Calculated properties

* Pd₈SbI (space group P4̄, no. 81): LDA density of states within about 0.4 eV of the Fermi level 0.527 states/eV per atom
* TaMo₂CrN₄ (space group P3m1, no. 156), neutral Ta-on-Cr antisite, 32-atom supercell: AM05 (remark: doubtful: a missing or small moment may come from starting with too little spin, or none) density of states within about 0.4 eV of the Fermi level 0.366 states/eV per atom
* Au₂PbP₂ (space group Cmcm, no. 63), Sn replacing P, substitution level 1/12: PBEsol density of states within about 0.4 eV of the Fermi level 0.333 states/eV per atom
* CdCuSe₂ (space group R3m, no. 160), Cl replacing Se (next to 1 Cd and 3 Cu), 12.5% Cl-doped: r2SCAN density of states within about 0.4 eV of the Fermi level 0.501 states/eV per atom
* MgAgSb (space group I4̄m2, no. 119), S replacing Sb, +1.2% biaxial strain in the (001) plane, 1/8 doping: r2SCAN+rVV10 density of states within about 0.4 eV of the Fermi level 0.145 states/eV per atom
* B2 TiFe: r2SCAN density of states within about 0.4 eV of the Fermi level 0.261 states/eV per atom
* Re₂C (space group P6₃/mmc, no. 194): PBEsol density of states within about 0.4 eV of the Fermi level 0.265 states/eV per atom
* TaSe2, sheet: r2SCAN (remark: doubtful) density of states within about 0.4 eV of the Fermi level 0.626 states/eV per atom
* TaW₂N₃ (space group P6̄m2, no. 187), neutral missing N atom (next to 3 Ta and 3 W), 24-atom supercell: PBEsol density of states within about 0.4 eV of the Fermi level 0.394 states/eV per atom
* δ-MoN (space group P63mc), neutral O interstitial, 32-atom cell: PBE density of states within about 0.4 eV of the Fermi level 0.425 states/eV per atom
* Al₃In (space group R3̄m, no. 166), Sn replacing In, 25% Sn doping, -1.5% biaxial strain in the (111) plane: PBEsol density of states within about 0.4 eV of the Fermi level 0.421 states/eV per atom
* TaWS4 (space group Pmma): WC+SOC density of states within about 0.4 eV of the Fermi level 0.398 states/eV per atom
* Ba₂CuHgS₄ (space group P4/mmm, no. 123): PBEsol+D3(BJ) (remark: doubtful) density of states within about 0.4 eV of the Fermi level 0.122 states/eV per atom
* CuNi₂O₄ (space group Fd3̄m, no. 227): revTPSS density of states within about 0.4 eV of the Fermi level 0.481 states/eV per atom, spin polarisation near the Fermi level 83.52 %, largest spin moment on one atom 0.540 μB
* InGa₃Te₄ (space group P3m1, no. 156), Cd replacing In, substitution level 1/4: PBE+D3(BJ) (remark: doubtful) density of states within about 0.4 eV of the Fermi level 0.119 states/eV per atom
* Sn2SiGe3 (space group P3m1), neutral Ge vacancy (next to 1 Ge and 3 Si), 24-atom cell: LDA density of states within about 0.4 eV of the Fermi level 0.262 states/eV per atom
* K2PtCl6-type Rb₂WCl₆: r2SCAN (remark: doubtful) density of states within about 0.4 eV of the Fermi level 0.777 states/eV per atom
* TaNbN₂ (space group P6̄m2, no. 187), neutral missing Ta atom, 36-atom supercell: rev-vdW-DF2 density of states within about 0.4 eV of the Fermi level 0.191 states/eV per atom
* AgAlTe₂ (space group R3̄m, no. 166): PBEsol+D3(BJ) density of states within about 0.4 eV of the Fermi level 0.322 states/eV per atom
* W (space group Im3̄m, no. 229): PBE density of states within about 0.4 eV of the Fermi level 0.493 states/eV per atom
* HfTaNb4N6 (space group Pm): r2SCAN density of states within about 0.4 eV of the Fermi level 0.272 states/eV per atom
* PbSrNb2O6 (space group Cmmm), P substituting for O (2-fold site), 1 in 18: PBE density of states within about 0.4 eV of the Fermi level 0.296 states/eV per atom
* Ti2CuAl (space group Pmmm), neutral Ti-on-Cu antisite, 32-atom cell: PBEsol density of states within about 0.4 eV of the Fermi level 1.013 states/eV per atom
* Ba₃Au₂ (space group R3̄, no. 148), neutral missing Ba atom (4-fold site), 30-atom supercell: r2SCAN density of states within about 0.4 eV of the Fermi level 0.802 states/eV per atom